* 4H-silicon carbide, point defect Mn(Si), lowest formation energy configuration for each q: DD-r2SCAN (remark: not checked against measurements) minimum principal component of the elastic dipole tensor for q = 0 (positive = expansive) 2.0 eV, middle principal value of the elastic dipole tensor Pij at q = 0 (positive = expands the crystal) 2.0 eV, largest eigenvalue of the defect force-dipole tensor at charge 0 (positive when the defect expands the lattice) 10.5 eV
* amorphous InZnO_x (In/Zn = 1/2), O atom (bonded to 4 In; 3.31 Å from the defect) at interstitial H (charge -1; as H on metal; nearest metals Zn at 1.6 Å, In at 2.3 Å, In at 2.5 Å, Zn at 2.8 Å and In at 3.1 Å): r2SCAN (remark: such values missed their lab check; a learned potential made the glass; the structure isn't a minimum in HSE06; usually not the lowest form at this charge; includes a lasting rearrangement of the glass) ¹⁷O quadrupolar coupling constant C_Q 3.92 MHz, η (EFG) 0.29
* gas-phase electron-impact dissociative ionization BaH + e⁻ → H⁺ + Ba + 2e⁻: CCSD(T)//ωB97X-D3(BJ) (remark: not checked against measurements) thermodynamic threshold energy at 0 K 15.56 eV
* rhombohedral aluminum fluoride, point defect As(Al): DD-RSH-CAM 300 K emission peak width (FWHM) for capture of a VBM hole by the -1 charge state 1.04 eV
* an isolated pair of neutral Mg and V atoms, lowest electronic state found, relative to the separate atoms: scalar-relativistic PBE0 (remark: not checked against measurements) interatomic potential energy U(r) at r = 0.15 Å 9672.4 eV, interatomic potential energy U(r) at r = 0.2 Å 5523.2 eV, interatomic potential energy U(r) at r = 0.25 Å 3470.3 eV, interatomic potential energy U(r) at r = 0.3 Å 2358.7 eV, interatomic potential energy U(r) at r = 0.35 Å 1656.1 eV, interatomic potential energy U(r) at r = 0.4 Å 1153.3 eV
* gas-phase reaction Ir(allyl)(chd) → Ir(chd) + allyl, chd: 1,3-cyclohexadiene: r2SCAN-D4//PBE0-D3(BJ) (remark: not checked against measurements) DH_298 (bond dissociation enthalpy) 378.2 kJ/mol
* reaction Ru(MeCp)2* + H* → Ru(MeCp)* + MeCpH* on Ru(0001), MeCpH: 1-methylcyclopentadiene: harmonic transition-state theory on r2SCAN+rVV10//rev-vdW-DF2 (remark: the same calculation in rev-vdW-DF2 missed its lab check on barriers; the path may rise further; only an estimate, as no saddle converged) lg(kf/s⁻¹) at 200 °C, site-normalised, unit coverages -1.5, lg(kf/s⁻¹) at 300 °C, site-normalised, unit coverages 1.1, lg(kf/s⁻¹) at 400 °C, site-normalised, unit coverages 2.9, log10 of the reverse reaction rate per site in s⁻¹ at unit coverages and 300 °C -12.9
* wurtzite AlN doped with 33.3% Gd on the cation sites, (0001) film, 0% biaxial strain, one Al32Gd16N48 SQS: PBEsol (remark: not checked against measurements) lattice constant a 3.354 angstrom, c 5.220 angstrom
* the gas-phase reaction Hf(OMe)4 + H2S → Hf(OMe)3(SH) + MeOH: PBE0-D3(BJ) size of the imaginary frequency along the reaction coordinate at the transition state 780 cm⁻¹, transition-state S-H bond length (bond being broken) 1.566 angstrom, transition-state Hf-O bond length (bond being broken) 2.077 angstrom, forming O-H bond length in the transition state 1.283 angstrom, forming Hf-S bond length in the transition state 2.883 angstrom
* 3-atom Pd cluster on TiN(111) capped by 1 ML NH occupying the N sites of the following layer, lowest-energy isomer identified, without surface reaction: RPBE (remark: the same calculation in r2SCAN+rVV10 missed its lab check; a lower flat form between the capping groups may have been missed; this method wrongly makes the bulk metal magnetic; an idealized termination) energy per atom relative to the bulk metal 1.76 eV
* dissociative electron capture by P(OH)2 in the gas phase giving P(OH) + OH⁻: PBE0-D3(BJ)//ωB97X-D3(BJ) (remark: not checked against measurements) thermodynamic threshold energy at 0 K 2.41 eV
* amorphous mixed oxide of indium, gallium and zinc in the atomic proportions 5:1:3, In atom (bonded to 5 O at 2.05 to 2.17 Å), no defects, quench #3: r2SCAN with semicore states (remark: such values missed their lab check, which had only other elements; a learned potential made the glass) ¹¹⁵In nuclear quadrupole coupling constant (C_Q) -191 MHz
* a 5-layer stack of WS2 in AbA CaC AcA CaC AcA stacking, sites lettered from the bottom, anions in capitals: rev-vdW-DF2 with spin-orbit coupling (remark: not checked against measurements) ⟨φ⟩_2 − ⟨φ⟩_1 (layer averages of the electrostatic potential at the atoms, numbered from the lowest layer) 67.8 mV, ⟨φ⟩_3 − ⟨φ⟩_2 (layer averages of the electrostatic potential at the atoms, numbered from the lowest layer) -0.1 mV, ⟨φ⟩_4 − ⟨φ⟩_3 (layer averages of the electrostatic potential at the atoms, numbered from the lowest layer) -0.1 mV, ⟨φ⟩_5 − ⟨φ⟩_4 (layer averages of the electrostatic potential at the atoms, numbered from the lowest layer) -8.1 mV
* F on O's site in amorphous In-Ga oxide (In:Ga = 3:1), at an O site originally bonded to Ga at 1.91 Å, In at 2.20 Å, In at 2.21 Å, In at 2.33 Å: HSE06 (remark: a learned potential made the glass; not checked against measurements; one site in one model) charge-state transition level (+1/-1) under the CBM -0.79 eV
* wurtzite GaN (space group P63mc), Ni on Ga's site: HSE06 (remark: less sure for a partly filled d or f shell; the host's gap may be too narrow; this method missed its lab check) acceptor ionization energy (0/-1) 1.71 eV, charge-state transition level (0/-1) under the CBM 1.51 eV
* titanium–ruthenium neutral-atom pair in isolation, lowest electronic state found, relative to the separated-atom limit: scalar-relativistic CCSD(T) (remark: not checked against measurements) interatomic potential energy U(r) at r = 0.3 Å 6645.8 eV, interatomic potential energy U(r) at r = 0.35 Å 4443.8 eV, interatomic potential energy U(r) at r = 0.4 Å 3095.1 eV, interatomic potential energy U(r) at r = 0.45 Å 2226.0 eV, interatomic potential energy U(r) at r = 0.5 Å 1637.6 eV, interatomic potential energy U(r) at r = 0.6 Å 933.7 eV
* reaction NbCl2(g) + e⁻ → NbCl(g) + Cl⁻(g): B2GP-PLYP-D3(BJ)//ωB97X-D3(BJ) (remark: not checked against measurements) thermodynamic threshold energy at 0 K 1.60 eV
* the aqueous cleavage of the Si-O bond of Si(OH)3-OSi(OH)3 (a cluster model of SiO2) by OH⁻, 6 further explicit waters, etchant at 1 mol/L, an alternative to the lowest path found, associative path: LC-ωPBE-D3(BJ)/SMD//B3LYP-D4 (remark: this method missed its lab check) largest free energy barrier at 25 °C measured from the reactants or any preceding minimum 67.1 kJ/mol
* OH-terminated amorphous SiO2 (4.1 OH nm⁻²), reaction O-[C6H15Si]* + MoO2Cl2 → O-MoOCl2(O[C6H15Si])* at a full inhibitor layer of butyl(dimethylamino)dimethylsilane (bound by SiMe2(nBu)(NMe2) + H* → SiC6H15* + C2H7N; 2.1 per nm²), less one molecule per cell,, 1.45 nm² periodic slab model: rev-vdW-DF2//r2SCAN+rVV10 (remark: not checked against measurements; an unconfirmed saddle; one patch of a glass that a learned potential made; the slab has a lower form) ETS relative to the separated reactants 0.97 eV, activation barrier from the adsorbed state 1.50 eV
* OH-terminated amorphous Ta2O5 (4.7 OH nm⁻²), reaction O-H* + MoCl5 → O-MoCl4* + HCl at a full inhibitor layer of butylphosphonic acid (bound by BuPO3H2 + OH* → PC4H10O3* + H2O; 4.7 per nm²), less one molecule per cell,, 1.27 nm² periodic slab, gas held at 10 Pa: transition-state theory on HSE06-D3(BJ)//r2SCAN+rVV10 (remark: not checked against measurements; from a constrained structure, not a true saddle; one patch of a glass that a learned potential made; other bonds change too; the reference layer relaxed to a lower form; the separated products may be too high; the slab has a lower form; with estimated vibrations) log10 of the net turnover frequency in s⁻¹ at 250 °C, neglecting competing reactions -12.8, log10 of the net turnover frequency in s⁻¹ at 400 °C, neglecting competing reactions -10.0, log10 of the net turnover frequency in s⁻¹ at 550 °C, neglecting competing reactions -8.2
* HfCp(NMe2)3 adsorbed on Si(100)-(2×1), with one OH and one H on each dimer, and every OH on the same side of the row, molecularly adsorbed at 0.85 per nm²: rev-vdW-DF2//r2SCAN+rVV10 (remark: not checked against measurements) Ead (negative values indicate attraction to the surface) -0.88 eV
* bare (111)-oriented copper surface, C atom (bonded to H, C and S; one of 2 alike) of intact adsorbed thiophene, areal coverage of 1.14 per square nanometer: RPBE ΔSCF on r2SCAN+rVV10 geometries (remark: its lab check passed, but had no case like this) C 1s binding energy (referenced to the Fermi level, calibrated to one measured line) 284.73 eV
* the gas-phase dissociative ionization e⁻ + Rh(PF3)2 → Rh(PF3)⁺ + PF3 + 2 e⁻: B2GP-PLYP-D3(BJ)//ωB97X-D3(BJ) (remark: not checked against measurements) thermodynamic threshold energy at 0 K 9.55 eV
* Rh(CH2CHCH2)2(CH2CCH2)* → Rh(CH2CHCH2)2* + CH2CCH2* over the Si-terminated (011) facet of RhSi (MnP-type structure, b < a < c): rev-vdW-DF2 breaking Rh-C bond distance at the TS 2.96 angstrom, ν_imag of the transition state (magnitude, slab frozen) 58 cm⁻¹, transition-state net Bader charge of the adsorbate -1.83 e, change in forward activation energy on including zero-point energy 0.01 eV
* decomposition of *AlH(CH3)2 to *AlH(CH3) and *CH3 over Al-terminated θ-CuAl2(001) already covered by 21.9 Cu adatoms per nm², periodic surface cell of 1.46 square nanometres: optB88-vdW//rev-vdW-DF2 (remark: the same calculation in rev-vdW-DF2 missed its lab check on clean surfaces' barriers; the surface itself rearranges; the layer rearranges into a lower form than its reference; it may split as it lands; the layer has a lower arrangement that the search missed; counts from the reactant's rearranged layer; the top may be too high, as its layer is in a higher form than the reactant's; the layer is metastable; the top lies below the separated reactants or products) activation energy (Ea) relative to the adsorbed reactant state 0.74 eV
* CoSi2 (cobalt disilicide) (space group No. 225), point defect Au(Si): optB86b-vdW on r2SCAN geometries (remark: not checked against measurements) heat of solution of gold (references: bulk Au and bulk Si) 2.10 eV
* isolated Li atom on substrate-free 1H-WS2 single layer with a same-side S vacancy pair on nearest-neighbour sites of the upper face: RPBE on r2SCAN+rVV10 geometries (remark: the same calculation in r2SCAN+rVV10 missed its lab check) E_ads at the most favorable site, referenced to the isolated atom, positive for binding 2.08 eV, energy at the penetration transition state, referenced to the free atom 3.16 eV, ΔE_min (ref. adatom on pristine sheet) -1.14 eV, relative energy of the pass-through transition state (zero: adatom on pristine sheet) 4.11 eV
* 5-layer stack of WSe2 in AbA BaB CbC BcB CbC stacking, site letters run upward through the stack, cations lowercase and anions uppercase: rev-vdW-DF2 with spin-orbit coupling (remark: not checked against measurements) valence band maximum at the Γ point with respect to the top-surface vacuum level -5.014 eV, VBM weight on layer 1 from the bottom 11 %, VBM weight on layer 2 from the bottom 40 %, VBM weight on layer 3 from the bottom 33 %, VBM weight on layer 4 from the bottom 14 %, VBM weight on layer 5 from the bottom 2 %
* amorphous HfO2 surface with 6.7 OH groups per nm², band of the bend of OH bonded to Hf (mixed with the bend of OH bonded to two Hf; the lower in wavenumber of 2 such; one mode per cell), slab model with a cell area of 1.2 nm²: PBEsol (remark: not checked against measurements; one small patch, and a learned potential made the glass) infrared band strength per cell for out-of-plane polarisation 8.9 km/mol
* Xe–Xe pair (neutral atoms, isolated), different orbitals for different spins, lowest state found: scalar-relativistic LDA (remark: unlike r2SCAN's) net unpaired electron count at an internuclear distance of 0.6 Å 4, net unpaired electron count at an internuclear distance of 0.8 Å 4, net unpaired electron count at an internuclear distance of 1.6 Å 0.00
* sinoite (disilicon dinitride oxide), Vac(N)-C(N) associate, charge -1, spin 1/2, about C1 symmetry, nucleus: N with 3 Si at 1.70 to 1.77 Å, 4.47 Å from the atom with the most spin: r2SCAN on HSE06 geometries (remark: in a test radical the isotropic part was over 25% off the all-electron value) isotropic ¹⁴N hfcc 19.7 MHz, axial part b of the ¹⁴N hyperfine interaction (A∥ = a_iso + 2b) 2.99 MHz
* Cu substituting for Al at the coincidence interface of Al-terminated θ-CuAl2(001) with Ti(0001), one antisite atom per 1.08 nm², matched at 3:15 surface cells, rotated by 15°, Ti strained by 0.1% and -3.6%: PBEsol (remark: the same calculation in r2SCAN missed its lab check; an idealized interface, with no sites tried inside the Ti; the partner has distorted; the interface was relaxed in a higher electronic state; the conductor would break within itself first) change in work of separation per antisite atom from the Rice–Wang model, antisite on the CuAl2 fracture surface, negative for embrittlement 0.05 eV